Calculated properties

B2GP-PLYP-D3(BJ)//ωB97X-D3(BJ) gives the gas-phase dissociation Co(CO)(NO)(NCMe) → Co(CO)(NO) + MeCN (NCMe: acetonitrile) (remark: not checked against measurements) a bond dissociation energy at 0 K of 1.21 eV.
B2GP-PLYP-D3(BJ)//ωB97X-D3(BJ) gives the ionizing collision of an electron with a free AlF₃(C₂H₄) molecule producing AlF₂(C₂H₄) + F⁺ + 2e (remark: not checked against measurements) an E_th (thermochemical, 0 K) of 23.61 eV.
DD-r2SCAN predicts that a pair made of a N dopant on an O site and a N dopant on an O site (NO–NO) in beta-Ga₂O₃ (lowest-energy structure taken separately for each charge) (remark: the pair may not be bound; its two charges lie on unlike sites or axes; not checked against measurements) has a transition level (0/-2) above E_v of 4.39 eV, a pressure coefficient of the energy separation from the VBM up to the (0/-2) level of 16 meV/GPa and a rate of change with pressure of E_C − E_T for the (0/-2) level of 29 meV/GPa.
rev-vdW-DF2 on r2SCAN+rVV10 geometries predicts that the reaction Si-Si + H2 → Si-H + H-Si of one molecule with one Si-Si bond in silicon (amorphous, hydrogenated, 10 at.% H, cell formula H₁₂Si₁₀₈) (one scissile bond of 2.37 Å, chosen for a low-energy TS, Si under attack linked to 4 Si, leaving-group Si linked to 4 Si at 84°, 121° and 131° to the scissile bond) (remark: barely checked against measurements; a learned potential made the glass; other bonds change too; probably about 0.2 eV too low, to judge by coupled cluster on molecules; the highest of 2 saddles; a higher saddle may lie on the way) has an activation energy E_a from the lowest-energy pre-reaction state at the bond of 0.86 eV.
r2SCAN+rVV10 predicts that tricarbonyl(trimethylenemethane)ruthenium adsorbed on a full inhibitor layer of aniline (bound by aniline → C6H6N* + H*; 4.5 per nm²) on bare C54 TiSi₂(001) surface (A = 1.57 nm² per cell) (remark: not checked against measurements; the slab has a lower form) has an energy of molecular adsorption, with negative values meaning bound of -0.42 eV.
HSE06 ΔSCF on r2SCAN geometries gives Li on Ga's site in wurtzite GaN (P63mc) (charge -2, atom: Ga with 4 N at 1.88 to 1.98 Å, 3.1 Å from the defect) (remark: such values missed their lab check, which had only other elements) a Ga 2p core-electron binding energy shift (ΔCEBE) relative to the pristine lattice of -0.98 eV.
scalar-relativistic CCSD(T) gives an isolated pair of neutral Ca and Nb atoms (lowest electronic state found, head-on collision, by centre-of-mass energy) (remark: not checked against measurements) a minimum approach distance at an energy of 10 eV of 1.605 Å, a minimum approach distance at an energy of 30 eV of 1.347 Å, a minimum approach distance at an energy of 100 eV of 1.055 Å, a minimum approach distance at an energy of 300 eV of 0.812 Å and a minimum approach distance at an energy of 1000 eV of 0.568 Å.
DFT (r2SCAN) predicts that H interstitial in amorphous In-Ga-Zn-O (In:Ga:Zn = 1:1:2) (charge state -1, hydroxyl group, bonds O–Ga 1.88 Å, O–Zn 2.13 Å, O–In 2.45 Å, nearest H···O contact 1.71 Å) (remark: a learned potential made the glass; this method's wavenumbers just missed their lab check) has a harmonic O–H stretch wavenumber of 3116 1/cm, an O-H bond length of 0.995 Å and a Bader charge on H of 0.63 e.
ωB97M-V/C-PCM//B3LYP-D4 predicts that the aqueous cleavage of the Si-H bond of Si-H at a corner of a ten-atom cage cut from silicon and capped with H, as on a (111) face (a cluster model of silicon) by F⁻ (3 further explicit waters, etchant at 1 mol/L, associative path) (remark: this method missed its lab check) has a Gibbs free energy of activation ΔG‡ at 25 °C for the greatest climb from the reactants or any previously reached minimum of 141.2 kJ mol⁻¹ and a log10(k_Eyring/s⁻¹) per bond at 25 °C with 1 mol/L etchant of -11.9.
hybrid DFT (HSE06) gives As on Al's site in alpha-Al2O3 (R-3c) (charge -3, spin 1/2, about C1 symmetry, nucleus: O with 4 Al at 1.83 to 2.00 Å, 2.89 Å from the atom with the most spin) (remark: this charge is never the stable one) a p contribution to the site's PAW-sphere spin magnetisation of 0.027 electrons.
DFT (r2SCAN) gives wurtzite ZnO with 50% Mg on the cation sublattice, the Mg atoms filling neighboring basal planes in turn (stress-free Zn₂₄Mg₂₄O₄₈ supercell, coherent polarization reversal via the layered hexagonal structure) (remark: not checked against measurements) a switching barrier E_b of 39.3 meV per formula unit and a ΔE between final and initial polarization states, E_final − E_initial, with dopants kept on their original sites of 0.0 meV per formula unit.
DFT (r2SCAN) gives a Ga atom (bonded to 4 O; 3.42 Å from the defect) at interstitial H (charge -1; as H on metal; nearest metals Ga at 1.6 Å, Ga at 2.6 Å, Ga at 3.1 Å, Ga at 3.2 Å and Ga at 3.3 Å) in non-crystalline In-Ga oxide of metal composition In:Ga = 1:5 (remark: such values missed their lab check; a learned potential made the glass; usually not the lowest form at this charge; the sign means little, as η is near 1) a ⁷¹Ga quadrupole coupling constant (C_Q) of 20.5 MHz and an asymmetry η_Q of the quadrupole coupling tensor of 0.91.
scalar-relativistic r2SCAN predicts that an isolated pair of neutral Be and Cl atoms (lowest electronic state found, spin-unrestricted) has a net number of unpaired electrons at 1.3 Å of 1, a net number of unpaired electrons at 1.4 Å of 1 and a net number of unpaired electrons at 1.5 Å of 1.
DFT-LDA gives P42/nmc-phase ZrO₂ (tetragonal) (pinned to the (001) surface mesh of the polar phase at -2% biaxial strain, own lowest-energy film orientation) (remark: not checked against measurements) a pseudocubic short-axis length of 4.916 Å, an intermediate pseudocubic lattice constant of 5.064 Å and a longest pseudocubic axis of 5.109 Å.
ωB97M-V/SMD//B3LYP-D4 gives the aqueous cleavage of the B-O bond of B(OH)2-OSi(OH)3 (a cluster model of borosilicate glass) by HF with H3PO4 (3 extra explicit H2O, [preassociated etchant] = 1 M, associative mechanism) (remark: this method missed its lab check) a relative electronic energy of the product complex (separated reactants set to zero) of -50.9 kJ mol⁻¹.
LAK on r2SCAN geometries predicts that a Ga atom (bonded to 4 O; 1.70 Å from the defect) at an O vacancy (charge +2; the missing O was bonded to 1 In, 1 Ga and 1 Zn; nearest metals Ga at 1.7 Å, Zn at 2.4 Å, In at 2.9 Å, Zn at 3.1 Å and In at 3.6 Å) in amorphous InGaZnO₄ generated with a cooling rate of 270 K/ps (remark: such values missed their lab check; a learned potential made the glass; the structure isn't a minimum in HSE06) has a ⁷¹Ga quadrupole coupling constant (C_Q) of 19.2 MHz.
r2SCAN + Boltzmann transport with a constant relaxation time predicts that LiIrSn₄ (I4/mcm, tetragonal) (r2SCAN-optimized geometry) (remark: this method missed its lab check on Hall coefficients for a constant mean free path; the mean Hall coefficient's sign depends on the scattering that is assumed; so anisotropic that a polycrystal's value can lie far from the mean) has a low-field ordinary Hall constant at 295 K for a field applied along the a direction (positive if hole-like) of 9.60 ×10⁻¹⁰ m³/C, an ordinary part of the weak-field Hall coefficient at 295 K for H//c (R_H < 0 if electron-like) of 5.16 ×10⁻¹⁰ m³/C and an orientationally averaged weak-field ordinary Hall coefficient at 295 K of 8.12 ×10⁻¹⁰ m³/C.
r2SCAN+rVV10//rev-vdW-DF2 predicts that scission of surface-bound SiHCH₂CHCH₂ into surface-bound CH₂CHCH₂ and SiH on the Ni/Si termination of NiSi(111) (remark: the same calculation in rev-vdW-DF2 missed its lab check; the surface itself rearranges) has a barrier height from the adsorbed reactant to the transition state of 0.98 eV.
PBEsol ΔSCF on r2SCAN+rVV10 geometries gives a Cl atom (bonded to 3 Ru of the surface) of reacted SiHCl3 (split into Cl2Si (on O and Ru), H (on Ru) and Cl (on Ru)) on Ru(0001), with a quarter layer of O in hcp hollows (2×2) (coverage 0.99 per nm²) (remark: its lab check passed, but had no case like this; other products may be lower) a Cl 2p3/2 core-level binding energy (CLBE, Fermi-level reference, aligned to one measured peak) of 198.80 eV.
transition-state theory on ωB97M-V//r2SCAN+rVV10 predicts that the reaction Ru(acac)2(CO)2 → Ru(acac)2(CO)* + CO (Ru(acac)2(CO)2 = bis(acetylacetonato)dicarbonylruthenium) on amorphous SiO₂ with 4.1 OH/nm² (cell footprint 1.45 nm², gas pressure set to 10 Pa) (remark: r2SCAN+rVV10 missed its lab check on sticking probabilities; one patch of a glass that a learned potential made; the slab has a lower form; with estimated vibrations) has a common logarithm of the net per-site reaction rate in s⁻¹ at 150 °C, competition from other reactions ignored of -8.5, a common logarithm of the net per-site reaction rate in s⁻¹ at 250 °C, competition from other reactions ignored of -7.6, a common logarithm of the net per-site reaction rate in s⁻¹ at 350 °C, competition from other reactions ignored of -7.0 and a common logarithm of the net per-site reaction rate in s⁻¹ at 450 °C, competition from other reactions ignored of -6.5.
B2GP-PLYP-D3(BJ)//ωB97X-D3(BJ) gives the EI fragmentation Si(SiH₃)Cl + e⁻ → [SiH₃]⁺ + SiCl + 2e⁻ (gas phase) (remark: not checked against measurements) an E_th (thermochemical, 0 K) of 10.40 eV.
rev-vdW-DF2 predicts that a 5-layer stack of MoS2 in AbA BcB CbC BcB AbA stacking (sites lettered from the bottom, anions in capitals) (remark: not checked against measurements) has a V_2 − V_1 (mean electrostatic potential at each layer's atoms, layers numbered from the bottom) of -53.1 mV, a V_3 − V_2 (mean electrostatic potential at each layer's atoms, layers numbered from the bottom) of -1.5 mV, a V_4 − V_3 (mean electrostatic potential at each layer's atoms, layers numbered from the bottom) of 1.5 mV and a V_5 − V_4 (mean electrostatic potential at each layer's atoms, layers numbered from the bottom) of 53.1 mV.
r2SCAN+rVV10 gives wurtzite AlN with Mg on 8.33% of the cation sites and O on 8.33% of the anion sites (stress-free, single Al₄₄Mg₄N₄₄O₄ special quasirandom structure, collective polarization reversal through the hexagonal-BN-like intermediate) a P_s along c (ΔP/2) of 128.7 μC/cm², a mean anion–cation relative displacement of 1.167 Å and an average dynamical charge per anion along the switching path of -2.89 e.
ωB97M-V//ωB97X-D3(BJ) predicts that the gas-phase dissociative ionization e⁻ + ZnMe(vinyl) → ZnMe⁺ + C2H3 + 2 e⁻ (remark: not checked against measurements) has an E_th (thermochemical, 0 K) of 10.75 eV.
B2GP-PLYP-D3(BJ)//ωB97X-D3(BJ) predicts that the reaction BiCl₂(g) + e⁻ → BiCl⁻(g) + Cl(g) (remark: not checked against measurements) has an E_th (thermochemical, 0 K) of 1.08 eV.
PBE0-D4//rev-vdW-DF2 predicts that solid Co(tBu-dad)2 (molecular crystal, space group P212121, 4 formula units per primitive cell) (remark: the same calculation in rev-vdW-DF2 missed its lab check on differences between like compounds) has an E_sub (no ZPE or thermal corrections) of 99.6 kJ mol⁻¹, a subl. enthalpy (298 K, ΔE_static − 2RT approximation) of 94.7 kJ mol⁻¹ and a D4 vdW part of the vibrationless sublimation energy of 123.9 kJ mol⁻¹.
DFT (r2SCAN) gives a Ga atom (bonded to 4 O; 3.13 Å from the defect) at interstitial H (charge -1; as H on metal; nearest metals Ga at 1.6 Å, Zn at 2.0 Å, Zn at 2.8 Å, Zn at 2.9 Å and Zn at 3.1 Å) in non-crystalline Ga-Zn oxide of metal composition Ga:Zn = 1:5 (remark: not checked against measurements; a learned potential made the glass; usually not the lowest form at this charge; includes a lasting rearrangement of the glass; without the cell's charged background, about 0.2 eV higher per unit of positive charge; with the core hole its sign may differ) an initial-state ΔBE(Ga 1s) vs. the Ga mean in the defect-free film of -0.26 eV and a defect-induced initial-state shift in the Ga 1s binding energy of the same atom of -0.02 eV.
DFT (r2SCAN) gives the Σ41 (540)[001] symmetric tilt grain boundary in fcc Ir a maximum interstitial hole radius (hole center to nearest nucleus) of 2.13 Å.
r2SCAN ΔSCF on r2SCAN+rVV10 geometries gives an N atom (in C6H18N3Sn; bonded to 2 C and Sn; accepting an H bond from N; one of 3 alike) of the adsorbed product of the step N-H* + Sn(NMe2)4 → N-Sn(NMe2)3* + HNMe2 on β-Si3N4(0001) with 6.0 NH2 and 6.0 NH per nm² (coverage 0.67 per nm²) (remark: its lab check passed, but had no case like this; the product may have lower forms) a N 1s binding energy (referenced to the vacuum level of the adsorbate-free surface, calibrated to one measured line) of 402.40 eV, a N 1s core-level shift with respect to the substrate line of 1.98 eV, an initial-state part of BE(N 1s) − BE(substrate N 1s) of 1.69 eV and a final-state relaxation term in BE(N 1s) − BE(substrate N 1s) of 0.29 eV.
r2SCAN + SOC predicts that antiperovskite Sc₃SnC (r2SCAN-optimized geometry) has a ballistic conductance per unit area across the (001) plane of 0.408 ×10¹⁵ S/m², a ballistic conductance per unit area across the (110) plane of 0.363 ×10¹⁵ S/m² and a ballistic conductance per unit area across the (111) plane of 0.364 ×10¹⁵ S/m².
r2SCAN+rVV10 gives (Al, Sb) co-doped anatase TiO₂ (4 Al_Ti + 4 Sb_Ti in 8 f.u.) (lowest-energy config. found, stress = 0, SG P2/c, ideal anatase axes, a ≤ b) (remark: not checked against measurements) an a-axis lattice constant of 3.794 Å, a b lattice parameter of 3.794 Å, a lattice parameter c of 9.428 Å, a formula-unit volume of 33.93 Å^3 and a largest cell-angle deviation Δθ_max from 90° of 0.3 degrees.
HSE06 on r2SCAN geometries gives InGaZnO4 (R3m) with Ta on 25% of the Ga sites (3.1×10²¹ cm⁻³) (crystal with Ga and Zn in separate layers, periodic array of neutral dopants, at the undoped r2SCAN lattice, no spin-orbit coupling) (remark: not checked against measurements) a calculated band gap E_g of the undoped host of 2.996 eV.